Crystal	Case	Theory	Remark	Result
amorphous InGaZnO4 of low density (5.24 g/cm³)	In atom (bonded to 5 O at 2.00 to 2.33 Å), defect-free, quenched sample 1	r²SCAN	such values missed their lab check, which had only other elements; a learned potential made the glass	¹¹⁵In quadrupolar coupling constant C_Q 350 MHz; quadrupolar asymmetry 0.49
indium gallium oxide (amorphous, 3 In per 1 Ga)	In atom (bonded to 5 O; 3.56 Å from the defect) at an O vacancy (charge +2; the missing O was bonded to 3 In and 1 Ga; nearest metals In at 2.4 Å, In at 2.4 Å, In at 2.7 Å, Ga at 3.0 Å and Ga at 3.5 Å)	HSE06 on r2SCAN geometries	such values missed their lab check, which had only other elements; a learned potential made the glass; includes a lasting rearrangement of the glass	¹¹⁵In quadrupolar coupling constant C_Q -333 MHz
amorphous InGaZnO_x (In/Ga/Zn molar ratio 2/1/1)	In atom (bonded to 5 O at 2.08 to 2.25 Å), sample 6, generated by quenching, no defect introduced	r2SCAN with semicore states	such values missed their lab check, which had only other elements; a learned potential made the glass	¹¹⁵In quadrupolar coupling constant C_Q -190 MHz
amorphous InGaZnO_x (In/Ga/Zn molar ratio 4/2/3)	In atom (bonded to 5 O; 3.14 Å from the defect) at an O vacancy (charge 0; the missing O was bonded to 2 In and 1 Ga; nearest metals Ga at 1.6 Å, In at 1.8 Å, In at 1.9 Å, In at 3.1 Å and Ga at 3.3 Å)	r²SCAN	such values missed their lab check, which had only other elements; a learned potential made the glass	¹¹⁵In quadrupolar coupling constant C_Q 205 MHz; quadrupolar asymmetry 0.33
amorphous In-Zn oxide (In:Zn = 1:1)	In atom (bonded to 5 O; 2.63 Å from the defect) at interstitial H (charge +1; as a hydroxyl; nearest metals In at 2.3 Å, Zn at 2.5 Å, In at 2.6 Å, In at 2.6 Å and In at 2.9 Å)	r²SCAN	such values missed their lab check, which had only other elements; a learned potential made the glass	¹¹⁵In quadrupolar coupling constant C_Q 255 MHz; quadrupolar asymmetry 0.87